Computed values

DFT (r2SCAN) predicts that hexagonal pentatitanium trisilicide (Ti5Si3) (No. 193) (Mn5Si3-type, uniaxial tension along [10-10], other stress components relaxed) (remark: not checked against measurements; in r2SCAN an instability sets in before the peak) has an engineering tensile strain at the peak stress of 25 %.
DFT (PBEsol) gives hexagonal carborundum (SiC) (No. 186) (B4 structure, tensile axis ∥ [0001], uniaxial stress state) (remark: not checked against measurements) an engineering tensile strain at the peak stress of 15 %.
DFT (PBEsol) gives cubic tantalum(IV) carbide (TaC) (No. 225) (under uniaxial tension along [111], all other stress components relaxed) (remark: not checked against measurements; in r2SCAN an instability sets in before the peak) an engineering tensile strain at the peak stress of 35 %.
DFT (r2SCAN) predicts that cubic nickel monoaluminide (NiAl) (No. 221) (under uniaxial tension along [210], all other stress components relaxed) (remark: not checked against measurements; in r2SCAN an instability sets in before the peak) has an engineering tensile strain at the peak stress of 40 %.